* ordered Mg$_{0.5}$Zn$_{0.5}$O (R$\bar{3}$m, No. 166): DFT-LDA (remark: doubtful: it includes the strain energy of another functional's geometry) configurational energy (P$\bar{3}$m1 ordering taken as zero) -12.43 meV/atom
* Zr$_{2}$CN (R$\bar{3}$m, No. 166): PET-OMAD-S (machine-learned potential) configurational energy (P$\bar{3}$m1 ordering taken as zero) -37.84 meV/atom
* Mo2ZrN3 (P-6m2): r2SCAN meta-GGA (remark: doubtful: it includes the strain energy of another functional's geometry) configurational energy (P$\bar{3}$m1 ordering taken as zero) -10.32 meV/atom
* Mg$_{2}$ZnO$_{3}$ (magnesium zinc oxide) (P$\bar{6}$m2, No. 187): r²SCAN+rVV10 (remark: doubtful: it includes the strain energy of another functional's geometry) configurational energy (P$\bar{3}$m1 ordering taken as zero) -1.978 meV/atom
* Al2SeS (P63mc): PET-MAD-S 1.6 (machine-learned potential) (remark: doubtful: it includes the strain energy of another functional's geometry) configurational energy (P$\bar{3}$m1 ordering taken as zero) 0.376 meV/atom
* ZrTaAlC (zirconium tantalum aluminum carbide) (P3m1, No. 156): optB88-vdW (remark: doubtful: it includes the strain energy of another functional's geometry) configurational energy (P$\bar{3}$m1 ordering taken as zero) -14.88 meV/atom
* Zr4Al2CN (P-31m): r2SCAN meta-GGA (remark: doubtful: it includes the strain energy of another functional's geometry) configurational energy (P$\bar{3}$m1 ordering taken as zero) -19.51 meV/atom
* ordered Sn$_{0.75}$Ge$_{0.25}$Se$_{2}$ (P2/m, No. 10): PET-MAD-S 1.6+D3(BJ) (machine-learned potential) configurational energy (P$\bar{3}$m1 ordering taken as zero) 0.711 meV/atom
* Cu2AlGaO4 (P-31m): SCAN (remark: doubtful: it includes the strain energy of another functional's geometry) configurational energy (P$\bar{3}$m1 ordering taken as zero) -5.151 meV/atom
* Cu$_{2}$InScO$_{4}$ (copper indium scandium oxide) (P$\bar{3}$1m, No. 162): HSE06 hybrid DFT (remark: doubtful: it includes the strain energy of another functional's geometry) configurational energy (P$\bar{3}$m1 ordering taken as zero) 15.11 meV/atom